Computed values

| crystal | functional | work per unit area to separate the interface into two free surfaces [J/m^2] | smallest cross-interface atomic separation [Å] | Φ(VP) − Φ(Ti<sub>5</sub>Se<sub>4</sub>) [eV] |
|---|---|---|---|---|
| VP(10-10)/Ti<sub>5</sub>Se<sub>4</sub>(110) junction | r2SCAN+rVV10 | 1.06 | 2.43 | 1.28 |